{"compound": "cubic Rh", "space_group": "Fm-3m", "system": "vacancy-trapped helium, He at a site neighboring 12 Rh", "method": "RPBE on rescaled r²SCAN geometries", "remark": "not checked against measurements", "binding energy of interstitial helium to the vacancy excluding ZPE (positive for attraction) [eV]": 3.48, "trapping energy of interstitial helium at the vacancy (positive if trapping is favourable, including r2SCAN zero-point energy) [eV]": 3.50}
{"compound": "orthorhombic Ni1 Si1", "space_group": "Pnma", "system": "V_Ni–He complex, 6 Si and 4 Ni around the helium atom", "method": "DFT (r2SCAN)", "remark": "not checked against measurements", "binding energy of interstitial helium to the vacancy excluding ZPE (positive for attraction) [eV]": 1.76, "E_bind(He_i–vacancy) incl. ZPE (attraction positive) [eV]": 1.78}
{"compound": "cubic Al1 Ru1", "space_group": "Pm-3m", "system": "V_Ru–He complex, 8 Al and 6 Ru around the helium atom", "method": "PBEsol on rescaled r²SCAN geometries", "remark": "not checked against measurements", "binding energy of interstitial helium to the vacancy excluding ZPE (positive for attraction) [eV]": 3.06, "trapping energy of interstitial helium at the vacancy (positive if trapping is favourable, including r2SCAN zero-point energy) [eV]": 3.07}
{"compound": "tetragonal Al2 Cu1", "space_group": "I4/mcm", "system": "V_Cu–He complex, He coordination: 10 Al + 3 Cu, one Al relocated (Al site → Cu site)", "method": "RPBE on rescaled r²SCAN geometries", "remark": "not checked against measurements", "binding energy of interstitial helium to the vacancy excluding ZPE (positive for attraction) [eV]": 0.56, "trapping energy of interstitial helium at the vacancy (positive if trapping is favourable, including r2SCAN zero-point energy) [eV]": 0.57}
{"compound": "cubic Al3 Sc1", "space_group": "Pm-3m", "system": "V_Al–He complex, 8 Al and 4 Sc around the helium atom", "method": "RPBE on rescaled r²SCAN geometries", "remark": "not checked against measurements", "binding energy of interstitial helium to the vacancy excluding ZPE (positive for attraction) [eV]": 1.62, "trapping energy of interstitial helium at the vacancy (positive if trapping is favourable, including r2SCAN zero-point energy) [eV]": 1.66}
{"compound": "cubic N1 Ti1", "space_group": "Fm-3m", "system": "V_N–He complex, 3 Ti and 3 N around the helium atom", "method": "PBEsol on rescaled r²SCAN geometries", "remark": "not checked against measurements", "binding energy of interstitial helium to the vacancy excluding ZPE (positive for attraction) [eV]": 1.71, "trapping energy of interstitial helium at the vacancy (positive if trapping is favourable, including r2SCAN zero-point energy) [eV]": 1.76}